PBE predicts that PbTaO3 [Pm-3m] has a density of 10.63 g/cm³, a mean distance to the nearest neighbour of 2.211 Å, a lattice constant a of 4.084 Å and a mean distance from the Pb site to its 12 nearest neighbours of 2.888 Å.

PBEsol gives GaFeMnAs [P2₁] ((010) in-plane biaxial strain of +2.25%, no out-of-plane cell relaxation) a mean distance to the nearest neighbour of 2.376 Å, a shortest distance from As to its first shell of neighbours of 2.347 Å and a longest distance from As to its first shell of neighbours of 3.051 Å.

PBEsol predicts that ScTaO₄ (scandium tantalate) [Pnc2] (under uniaxial strain of +0.8% in the [001] direction) has a longest distance from O to its first shell of neighbours of 2.154 Å and a mean transverse strain of -0.239 %.

LAK gives ordered Sc₀.₅Al₀.₅N [P3m1] a volume of 12.6 Å³/atom.

r2SCAN predicts that NbFeSe₄ [P2/m] (remark: doubtful: it includes the strain energy of another functional's geometry) has a formation energy of -0.51 eV/atom.

HSE06@PBE gives GeSiN₂O [Cm] (under uniaxial strain of -1.5% in the [010] direction) a theoretical band gap of 5.01 eV.

PBE0@PBE predicts that RbBSe₃ [P2₁/c] has a theoretical smallest direct gap of 3.388 eV.

SevenNet-0+D3(BJ) (machine-learned potential) gives SnTiS₄ [P3̄m1] a lowest optical phonon at the zone centre (negative if imaginary) of 31.85 cm⁻¹.

vdW-DF-C09 predicts that Zn₂CdO₃ [Cm] has a volume of 13.2 Å³/atom.

PBEsol predicts that Li4MgZnSiGeO8 [Pm] (at 1.5 GPa) has a volume of 10.3 Å³/atom.

PBE gives ordered W₀.₅Mo₀.₅GeSi [Cm] (-2% equibiaxial strain in (010)) a volume of 14.1 Å³/atom.

PBE+D3(BJ) gives ordered MoSe₁.₅Te₀.₅ [P3m1] (-2.4% equibiaxial strain in (0001)) a strain normal to the (0001) plane of 1.043 %.